[DFT (PBEsol)] B2 RhAl (space group Pm-3m): density = 8.214 g/cm³, mean distance to the nearest neighbour = 2.574 Å, lattice constant a = 2.972 Å, mean distance from the Al site to its 8 nearest neighbours = 2.574 Å [experimental value: density 8.1 g/cm³ (X-ray), a = 2.986 Å (CsCl type)]
[DFT (PBEsol)] aluminium arsenide, uniaxial [001] strain of +4.5%: shear modulus (Hill average) = 38.69 GPa, Young's modulus (Hill average) = 97.35 GPa, energy relative to the unstrained cell = 10.85 meV/atom, uniaxial stress, positive in tension = 3.558 GPa, Poisson's ratio (Hill average) = 0.258 [experimental value: unstrained AlAs (F-43m): shear modulus 42.4 GPa, Young's modulus 116 GPa; unstrained AlAs (zincblende, F-43m): Poisson's ratio 0.3]